First-principles data

We ran r²SCAN+rVV10 on a top Zn atom (originally bonded to 5 F) carrying 1 hfac (the surface has 1 F fewer) on ZnF2(110) (1.65 nm² cell) and found that its Bader charge q of the zinc atom is 1.54 e, its net Bader charge of all ligands is -0.76 e, its outward shift of the Zn atom is 0.12 Å, its d<sub>min</sub>(Zn–surface) is 2.01 Å and its number of remaining Zn–surface bonds is 5.
When Zn incorporated on the Hf sublattice (Zn<sub>Hf</sub>) in 1T-hafnium disulphide [P-3m1] is calculated with r²SCAN+rVV10, the Q<sub>Bader</sub>(Zn), q = 0 is 0.95 e and the Q<sub>Bader</sub>(Zn), q = -2 is 1.04 e.